First-principles data

| Formula | Symmetry | Method | Result | experiment |
|---|---|---|---|---|
| V₅K₃S₁₀ | #1 | r²SCAN shifted to the HSE06 gap | refractive index at 589 nm (at 33° from c) 1.87; refractive index at 589 nm (at 14° from a) 2.05; refractive index at 589 nm (nearly perpendicular to the ac plane) 2.45 | - |
| Pd₆LaCa₅ | #65 | r²SCAN | states at the Fermi level 0.27 per eV per atom | - |
| Mn₂KRbBr₆ | #15 | HSE06 | calculated band gap 4.88 eV | - |
| V₂Co₂O₇ | #14 | r²SCAN+U | distance to the next valence band of its spin 0.00 eV | - |
| AlGaRh | #107 | r²SCAN | electrons per atom (filled shells, Rh 4d) 8.4; band centre from the Fermi level (filled shells, Rh 4d) -3.07 eV; electrons per atom (filled shells, Ga 4s) 1.0; band centre from the Fermi level (filled shells, Ga 4s) -7.28 eV; electrons per atom (filled shells, Ga 4p) 2.2; band centre from the Fermi level (filled shells, Ga 4p) -4.34 eV | - |
| Ba4PdAu | P4/mmm | r²SCAN | states at the Fermi level 0.63 per eV per atom | - |
| Ra₂PI | #166 | HSE06 | calculated band gap 1.93 eV | - |
| Ga₃Ta₅ | #140 | r²SCAN | resistivity times mean free path along worst axis 21.0 ×10⁻¹⁶ Ω m² | - |
| Na5BiTe4 | Immm | r²SCAN+rVV10 shifted to the HSE06 gap | refractive index at 589 nm (along a) 3.56; refractive index at 589 nm (along b) 3.42; refractive index at 589 nm (along c) 3.18 | - |
| AlGaIr₂Fe₂Hf₂ | #115 | r²SCAN | field gradient Vzz (Fe) 0.084 ×10²¹ V/m²; field gradient's asymmetry (Fe) 0.92; field gradient Vzz (Ga) 0.11 ×10²¹ V/m²; field gradient's asymmetry (Ga) 0.00; quadrupole coupling size (Ga) 0.453 MHz; highest NQR line (Ga) 0.227 MHz | - |
| W₃Nb₄ | #8 | r²SCAN | energy of formation -0.04 eV/atom | - |
| Rb2SrP2O7 | C2/c | r²SCAN | distance to the next valence band 0.00 eV | - |
| ScRu2Al2 | P4/mbm | r²SCAN | unscreened plasma energy of free electrons 3.61 eV; least unscreened plasma energy over polarisations 3.05 eV; lowest plasmon 18.63 eV; plasmonic quality −ε1/ε2 at 633 nm 0.11; sunlight absorbed by an opaque piece 44 %; daylight through a 10 nm film 26 % | - |
| Ga₃IrZr₃ | #63 | r²SCAN | interband ε2 (0.5 eV) 72; interband ε2 (0.75 eV) 45; interband ε2 (1 eV) 32; interband ε2 (1.25 eV) 28; interband ε2 (1.5 eV) 24; interband ε2 (2 eV) 17 | - |
| Sn₄GaCa₂ | #139 | r²SCAN | nearest neighbours (Ca–Ga) 3.11 Å; nearest neighbours (Sn–Sn) 3.11 Å | - |
| CoPS | #29 | HSE06 | calculated band gap 2.12 eV | CoPS (pyrite-type derivative, tetragonal): band gap 0.4 eV (298 K) |